Task: estimate the SevenNet-l3i5 (machine-learned potential) result for alpha-nickel molybdate (space group C2/m) (+2.4% (100) biaxial strain).
Answer: volume 13 Å³ per atom

Q: What does MACE-MPA-0+D3(BJ) (machine-learned potential) give for CuH₃NBr (space group P2₁)?
A: The volume is 12 Å³ per atom.

Q: What does GGA-PBEsol give for Fe₄CoNi₃ (space group P4mm) (+3% (100) biaxial strain)?
A: The mean in-plane stress, positive in tension is 11.59 GPa.

Task: estimate the HSE result for Sc4N2Te3 (space group Pnma) (+3% uniaxial strain along [100], other dimensions held).
Answer: computed smallest direct gap 1.704 eV, energy relative to the unstrained cell 6.934 meV/atom and uniaxial stress, positive in tension 3.154 GPa

Task: estimate the r2SCAN+rVV10 result for RhGe (rhodium germanide) (space group P6₃mc).
Answer: density of states within about 0.2 eV of the Fermi level 0.469 states/eV per atom and mean Fermi velocity 6.801 10⁵ m/s

Q: What does rSCAN give for Re₃MoO₁₂ (space group Pmmm)?
A: The density of states within about 0.4 eV of the Fermi level is 0.191 states/eV per atom.

Q: What does r²SCAN give for TiCr2Pt9 (space group P4/mmm)?
A: The bulk modulus is 245 GPa.

Task: estimate the PBEsol+DMFT result for CuMnO₂ (space group P1̄).
Answer: largest lasting moment of a d shell in the paramagnet 3.896 μB and largest instantaneous moment of a d shell 3.973 μB

Task: estimate the HSE12s result for Rh₂CoBi (space group I4/mmm) (magnetic configuration: parallel).
Answer: magnetic moment 0.6 μB per atom

Q: What does r²SCAN give for Mo₆C₅ (space group C2/m)?
A: The lowest optical phonon at the zone centre (negative if imaginary) is 73.59 cm⁻¹.

Q: What does PET-MAD-S 1.6 (machine-learned potential) give for Sr4Hg3Ga (space group Pmm2)?
A: The volume is 33 Å³ per atom.

Task: estimate the GGA-PBEsol result for CsLi₃S₂ (space group P4̄m2).
Answer: volume 23 Å³ per atom